Simulation summary

compound  space group  functional  result
RbKMnCl4  P21/m  r²SCAN+U+rVV10  mean Bader basin volume (Rb) 28.3 Å³; mean Bader basin volume (K) 21.3 Å³; mean Bader basin volume (Mn) 13.6 Å³; mean Bader basin volume (Cl) 36.1 Å³
Sc-Pd-In compound Sc$_{8}$PdIn$_{3}$  P6$_{3}$mc  r²SCAN  mean Bader basin volume (Sc) 14.0 Å³; mean Bader basin volume (Pd) 37.8 Å³; mean Bader basin volume (In) 40.1 Å³
C$_{7}$H$_{14}$CdN$_{2}$O$_{11}$P$_{2}$  P$\bar{1}$  r²SCAN+rVV10  mean Bader basin volume (N) 12.7 Å³; mean Bader basin volume (H) 2.9 Å³; mean Bader basin volume (Cd) 14.2 Å³; mean Bader basin volume (C) 9.0 Å³; mean Bader basin volume (P) 3.5 Å³; mean Bader basin volume (O) 16.5 Å³
Zr-Nb compound ZrNb$_{5}$  Cmmm  r²SCAN  mean Bader basin volume (Zr) 16.4 Å³; mean Bader basin volume (Nb) 19.3 Å³
CeSr₂LiSe₄  P2/m, no. 10  r²SCAN+rVV10  mean Bader basin volume (Li) 4.5 Å³; mean Bader basin volume (Sr) 19.1 Å³; mean Bader basin volume (Ce) 21.3 Å³; mean Bader basin volume (Se) 40.0 Å³
C16H14F2N2O2  P-1  r²SCAN+rVV10  mean Bader basin volume (C) 9.7 Å³; mean Bader basin volume (H) 5.9 Å³; mean Bader basin volume (O) 17.5 Å³; mean Bader basin volume (N) 12.7 Å³; mean Bader basin volume (F) 14.4 Å³
C17H14N4S  P21  r²SCAN+rVV10  mean Bader basin volume (C) 10.5 Å³; mean Bader basin volume (H) 6.0 Å³; mean Bader basin volume (N) 14.1 Å³; mean Bader basin volume (S) 32.9 Å³
rubidium gold neptunium sulfide (RbAuNpS$_{3}$)  Cmcm  r²SCAN+rVV10  mean Bader basin volume (Rb) 26.7 Å³; mean Bader basin volume (Au) 22.3 Å³; mean Bader basin volume (Np) 18.8 Å³; mean Bader basin volume (S) 28.1 Å³
Al$_{4}$As$_{2}$O$_{9}$  Pbam  r²SCAN  mean Bader basin volume (Al) 3.4 Å³; mean Bader basin volume (As) 15.3 Å³; mean Bader basin volume (O) 13.9 Å³
V-Ru-Ir compound V$_{5}$Ru$_{2}$Ir  I4/mmm  r²SCAN  mean Bader basin volume (V) 10.0 Å³; mean Bader basin volume (Ru) 17.8 Å³; mean Bader basin volume (Ir) 21.3 Å³
Lu2SiO5  P21/c  r²SCAN  mean Bader basin volume (Lu) 11.7 Å³; mean Bader basin volume (Si) 2.9 Å³; mean Bader basin volume (O) 14.2 Å³
Sc-Zr-Mn compound ScZrMn$_{17}$  P1  r²SCAN  mean Bader basin volume (Sc) 12.7 Å³; mean Bader basin volume (Zr) 16.8 Å³; mean Bader basin volume (Mn) 15.6 Å³
zirconium titanium arsenide (ZrTi$_{2}$As)  Cmcm  r²SCAN  mean Bader basin volume (Zr) 18.1 Å³; mean Bader basin volume (Ti) 14.8 Å³; mean Bader basin volume (As) 23.6 Å³
Bi$_{2}$Pb$_{6}$Se$_{2}$S$_{7}$  R$\bar{3}$m  r²SCAN+rVV10  mean Bader basin volume (Pb) 24.2 Å³; mean Bader basin volume (Bi) 23.9 Å³; mean Bader basin volume (Se) 33.7 Å³; mean Bader basin volume (S) 27.7 Å³
Cs3AuIBr  P21/m  r²SCAN+rVV10  mean Bader basin volume (Cs) 40.7 Å³; mean Bader basin volume (Au) 36.7 Å³; mean Bader basin volume (I) 61.2 Å³; mean Bader basin volume (Br) 47.3 Å³
La3RuPt  P21/c  r²SCAN  mean Bader basin volume (La) 26.3 Å³; mean Bader basin volume (Ru) 28.6 Å³; mean Bader basin volume (Pt) 33.7 Å³